Calculated properties

| Formula | Space group | System | Method | Remark | Substitution energy [eV] |
|---|---|---|---|---|---|
| Ga5N2As2Sb | R3m, no. 160 | arsenic-site germanium (Ge_As) (site 1 of 2), sublattice concentration 1/8 | MS1 | doubtful: it includes the strain energy of another functional's geometry | 0.93 |
| UOS | P4/nmm | As substituting for S, 1 in 8 | r2SCAN | - | 2.54 |
| BaPtN | P42/mmc, no. 131 | platinum-site lead (Pb_Pt), sublattice concentration 1/8 | HSE06 | - | 3.37 |
| Ba3Ru2NiO9 | P-3m1, no. 164 | ruthenium-site rhenium (Re_Ru), sublattice concentration 1/4 | r2SCAN+rVV10 | not the ground state | -2.56 |
| Ta2Mo3S5Se5 | P1, no. 1 | molybdenum-site chromium (Cr_Mo) (next to 4 S and 2 Se), sublattice concentration 1/6 | rVV10 | - | 0.81 |
| Sr2AlBiO6 | P21/c, no. 14 | aluminum-site germanium (Ge_Al), sublattice concentration 1/4 | r2SCAN | - | 3.54 |
| delafossite silver aluminum oxide | R-3m, no. 166 | aluminum-site arsenic (As_Al), sublattice concentration 1/16 | r2SCAN | - | 7.30 |
| Pb3Sn3SeTe5 | P2/m, no. 10 | lead-site aluminum (Al_Pb) (next to 6 Te), sublattice concentration 1/6 | MACE-MPA-0 (machine-learned potential) | - | 0.49 |